V₃NbNi₂ (space group No. 123) by SevenNet-l3i5 (machine-learned potential) -> ΔE_f -0.1 eV per atom
PdAuSn₆ (space group No. 148) by PET-OMat-S (machine-learned potential) -> ΔE_f -0.2 eV per atom
ZnP₂ (space group No. 160) by LDA -> ΔE_f 0.1 eV per atom [experimental value: ZnP2 (tetragonal, P41212): formation enthalpy = -101.7 kJ/mol, or -0.3513 eV/atom (298 K)]
SrCaSe4 (space group P4/nbm) by LDA -> ΔE_f -1.4 eV per atom
NbCo₂Ag (space group No. 225) by LAK -> ΔE_f 0.5 eV per atom
Pt₂CuZn (space group No. 47) by HSE06 (remark: doubtful: it includes the strain energy of another functional's geometry) -> ΔE_f -0.5 eV per atom
AgCu₂SbSe₄ (space group No. 121) by HSE06 -> ΔE_f -0.3 eV per atom
Ta₃CoPd₂Ge₃ (space group No. 38) by r2SCAN -> ΔE_f -0.3 eV per atom